DFT-PBEsol predicts that a neutral Nb-on-Te antisite (site 2 of 3) in orthorhombic Nb<sub>4</sub>GaTe<sub>6</sub>Se<sub>2</sub> [Imm2] (26-atom host supercell) has a density of states within about 0.4 eV of the Fermi level of 0.586 states/eV per atom.

DFT (LDA) predicts that Y substituting for Hf in cubic ordered Hf<sub>0.5</sub>Zr<sub>0.5</sub>Zn<sub>2</sub> [F-43m] (sublattice concentration 1/4) has a density of states within about 0.4 eV of the Fermi level of 0.910 states/eV per atom.

PBEsol+DMFT gives orthorhombic Ta<sub>3</sub>NbIr<sub>5</sub> [Imm2] a largest lasting moment of a d shell in the paramagnet of 0.104 μB, a largest instantaneous moment of a d shell of 1.698 μB and a mass enhancement of the quasiparticles of 1.018.

hybrid DFT (HSE06) predicts that a neutral S monovacancy (site 9 of 9) in triclinic ordered Sn<sub>0.8</sub>Ge<sub>0.2</sub>S<sub>0.9</sub>Se<sub>0.1</sub> [P1] (40-atom host supercell) has a computed gap between filled and empty levels of 0.000 eV.

SevenNet-l3i5 (machine-learned potential) gives orthorhombic ZrNiGe [Pnma] a volume of 15.9 Å³/atom.

DFT (r2SCAN) predicts that a (110) film of YSc2Ni3 (about 9 Å thick, with Hf for the outermost Sc) has a density of states within about 0.2 eV of the Fermi level of 0.765 states/eV per atom.

DFT (r2SCAN) gives the (001) surface of Ni4S [P-421c] (7.5 Å film) a surface energy of 1.98 J/m2.

hybrid DFT (HSE06) predicts that the (0 1 0) surface plane of orthorhombic Na<sub>3</sub>Sr<sub>2</sub>CaSb<sub>2</sub>Bi [Amm2] (13.9 Å slab) has an electron affinity of 2.06 eV.

rVV10 gives a sheet of V2Pt3S3Se7 [Cm] (1 layer) (remark: doubtful) an ionization energy of 5.18 eV.

MACE-MPA-0 (machine-learned potential) predicts that Nb substituting for Ti (next to 3 C) in rhombohedral Ti<sub>5</sub>Al<sub>2</sub>C<sub>2</sub>N [R-3m] (sublattice concentration 1/20) has a substitution energy of 0.44 eV.

GAM gives a neutral C monovacancy in hexagonal TiTa<sub>2</sub>AlC<sub>2</sub> [P6<sub>3</sub>/mmc] (48-atom host supercell) a density of states within about 0.4 eV of the Fermi level of 0.289 states/eV per atom.

DFT (r2SCAN) predicts that the (1 0 0) surface plane of tetragonal V<sub>8</sub>Mo [I4/mmm] (13.4 Å slab) has a density of states within about 0.2 eV of the Fermi level of 1.160 states/eV per atom.

DFT-PBEsol gives trigonal Ru<sub>3</sub>Co<sub>7</sub>Cu<sub>4</sub> [P3m1] a formation energy of 0.14 eV/atom.

hybrid DFT (HSE06) predicts that the (11-20) surface plane of rhombohedral Sr<sub>2</sub>FeAuO<sub>6</sub> [R-3] (5.6 Å slab) (remark: not the ground state) has a net magnetic moment of 0.30 μB/atom.

PET-OMat-S+D3(BJ) (machine-learned potential) gives Zn substituting for In (site 5 of 5) in trigonal ordered In<sub>0.625</sub>Ga<sub>0.375</sub>Se [P3m1] (sublattice concentration 1/15) a substitution energy of 0.43 eV.

hybrid DFT (HSE06) predicts that a neutral Zn monovacancy in tetragonal Zn<sub>2</sub>PBr [I-42d] (32-atom cell, μ<sub>i</sub> = μ<sub>i</sub>(pure element)) (remark: doubtful: it includes the strain energy of another functional's geometry) has a formation energy of 1.51 eV.